Simulation summary

* Pd2Pt2Si (space group Cmmm): r2SCAN formation energy from the elements -0.48 eV/atom
* In3Al2P3Sb2 (space group Imm2, orthorhombic): evGW0@r2SCAN computed smallest direct gap 1.236 eV